DFT results

With RPBE//rev-vdW-DF2, we obtain for the reaction CH2CCHCH* → CHCHCCH* + H* on Ru(10-15) (remark: not checked against measurements) a ΔrE for separately adsorbed species of -0.20 eV.